Simulation summary

* wurtzite CdTe (P6$_{3}$mc, No. 186): DFT-PBEsol C44 11.80 GPa, Voigt-Reuss-Hill Poisson ratio ν$_{VRH}$ 0.351, isotropic aggregate V$_{P}$ 3.217 km s⁻¹, speed of sound (shear waves, polycrystal) 1.540 km s⁻¹, Debye temperature (elastic) 158.8 K; vs experiment: CdTe (zincblende, F-43m): Poisson's ratio 0.41, longitudinal speed of sound 3.35 km/s, transverse speed of sound 1.7 km/s (300 K), Debye temperature 160 K (calorimetric, low-temperature limit)
* CrP2O7 (P21): DFT (r2SCAN) largest on-site spin moment 2.150 Bohr magnetons